{"compound": "TbCo3B2", "space_group": "P6/mmm", "system": "V_Tb (q = 0), periodic cell with 36 atoms", "method": "DFT (PBEsol)", "average nearest-neighbor outward relaxation at the defect site [angstrom]": -0.015, "maximum host-atom displacement [angstrom]": 0.261}
{"compound": "Sr3Bi2O", "space_group": "Cmcm", "system": "(110) surface, 7.5 Å film", "method": "SevenNet-0 (machine-learned potential)", "surface energy σ [J m⁻²]": 0.43}